DFT results

CCSD(T)//ωB97X-D3(BJ) predicts that the gas-phase dissociative ionization e⁻ + SiFClI → SiFI⁺ + Cl + 2 e⁻ (remark: not checked against measurements) has a thermochemical onset at 0 K of 12.22 eV.
RPBE on rescaled r2SCAN geometries gives PtAl (P213, #198) (remark: not checked against measurements) a bulk Sharvin conductance per unit area in the [111] direction at 300 K of 0.233 ×10¹⁵ S/m².
rev-vdW-DF2 gives solid Ga2(C10H22N2O2)(Me)4 (C10H22N2O2 has SMILES CC(C)(C)N([O-])CCN([O-])C(C)(C)C) (molecular crystal, space group C2/c, 2 formula units per primitive cell) a mean distance between bonded gallium and oxygen atoms of 1.934 Å, a mean distance between bonded gallium and carbon atoms of 1.981 Å, a mean distance between bonded gallium and nitrogen atoms of 2.116 Å, a shortest intermolecular d(C···H) of 2.74 Å, a shortest intermolecular hydrogen–hydrogen contact distance of 2.29 Å and a shortest intermolecular d(O···C) of 3.35 Å.
r²SCAN predicts that interstitial B at the Σ5 (310)[001] symmetric tilt grain boundary in θ-CuAl2 (area per solute atom of 0.91 nm²) (remark: not checked against measurements) has a lowest segregation energy relative to an interstitial site in bulk CuAl2 (negative = favored) of -0.31 eV.
r2SCAN-D4//ωB97X-D3(BJ) predicts that the gas-phase dissociative ionization e⁻ + Nb(OH)4 → Nb(OH)3⁺ + OH + 2 e⁻ (remark: not checked against measurements) has a thermochemical onset at 0 K of 10.73 eV.
HSE06 predicts that a B_i center in corundum (Al2O3) (chemical potentials referenced to the elemental phases) (remark: a lower state may be missing; not checked against measurements) has an E_form (E_F at midgap) of 3.52 eV, a most stable charge state with the Fermi level at midgap of 3 e, a defect formation energy of the +3 charge state for E_F at the valence band edge of -8.64 eV and a defect formation energy of the +1 charge state for E_F at the valence band edge of 1.63 eV.
HSE06 gives a Sb_Si center in Si a closest antimony–silicon distance, charge state +1 of 2.53 Å and a Sb dopant offset from the lattice site at q = +1 of 0.03 Å.
RPBE on rescaled PBEsol geometries gives the (557) Ag surface (Fm-3m, #225) (off-cut from (111), not reconstructed) (remark: not checked against measurements) a workfunction of 4.11 eV. In the lab, Ag (Fm-3m) shows a work function of 4.26 eV (flagged relatively uncertain, photoemission).